[r2SCAN meta-GGA] silicon-doped cubic SrTiO3 (space group Pm-3m), 6.25% Ti-site substitution, 1.0×10²¹ cm⁻³, regularly spaced neutral dopants, constrained to the pristine r2SCAN cell, no SO coupling (remark: not checked against measurements): ΔE_V on doping (host-core aligned) = 0.059 eV, spectral weight retained by the valence band edge = 98 %, silicon character of the valence band edge = 0.0 %, doping-induced conduction band edge shift (aligned at the host cores) = 0.029 eV, conduction-band-edge spectral weight after doping = 89 %, silicon character of the conduction band edge = 0.0 %
[r2SCAN+rVV10] a single Ni adatom on Ta(100) (remark: this method missed its lab check on metal adatoms): ΔE_ads from the free atom (negative = exothermic) = -5.166 eV
[r2SCAN ΔSCF on r2SCAN+rVV10 geometries] Si0.5Ge0.5(100)-(2×1), with one Cl on each dimer atom, Mo atom (in Cl2MoO2; bonded to 2 O and 2 Cl, and to Cl of the surface) of reacted MoO2Cl2 (turned into Cl3MoO2 (with Cl from the slab, on Si)), coverage 0.82 per nm² (remark: not checked against measurements; one random arrangement of the alloy; other products may be lower; less sure for a transition metal in a compound): Mo 3d5/2 core-level shift excluding final-state screening (vs. Mo coordinated to 2 O and 2 Cl in MoO2Cl2 gas) = 0.94 eV
[r2SCAN ΔSCF] amorphous In-Zn-O with In:Zn = 1:2, Zn atom (neighbours O at 1.94, 1.96 and 2.01 Å; H at 1.66 Å; nearest metal Zn at 2.58 Å; 1.66 Å from the defect) at interstitial H (charge -1; as H on metal; nearest metals Zn at 1.7 Å, Zn at 1.7 Å, Zn at 2.6 Å, Zn at 2.7 Å and Zn at 2.9 Å) (remark: not checked against measurements; a learned potential made the glass; usually not the lowest form at this charge; includes a lasting rearrangement of the glass; without the cell's charged background, about 0.2 eV higher per unit of positive charge): Zn 2p core-level binding energy shift relative to the Zn average in the defect-free film = 0.15 eV
[r2SCAN-D4/SMD//B3LYP-D4] reaction of the HF2⁻ anion with SiF3–OSiH3 (model compound for SiO2) that cleaves the Si–O linkage in water, 3 extra explicit H2O, [etchant] = 1 M, associative pathway (remark: this method missed its lab check): G_rel of the Si–F bond-forming, H-transfer transition state TS1 (25 °C, zero at separated reactants) = 14.0 kJ/mol
[RPBE] Sc3OsC4 (space group Immm) (remark: not checked against measurements; the lattice has imaginary phonons at 295 K in one or more functionals): Sharvin conductance per unit area through the (111) plane = 0.459 ×10¹⁵ S/m², ballistic conductance per area, mean over all planes = 0.423 ×10¹⁵ S/m²
[rev-vdW-DF2] N adatom on Si-terminated CoSi2(111) at an N precoverage of 9.9 nm⁻², lateral cell area: 1.12 nm² (remark: this method missed its lab check on clean surfaces; the surface itself rearranges; the layer rearranges into a higher form than its reference, and a lower one may exist; may include a further rebuilding of the surface): formation energy with NH3(g) and H2(g) as reference states = 0.20 eV, adsorption energy difference from the bare surface (positive if weaker) = -1.04 eV
[r2SCAN+rVV10] α-cristobalite SiO2(101) with 4.9 F per nm² and adsorbed SiH3(NiPr2), associative (non-dissociative) adsorption at 0.61 nm⁻²: total Bader charge summed over the adsorbate atoms, net of nuclear charge = 0.04 e, adsorption-induced vacuum level shift = -0.15 eV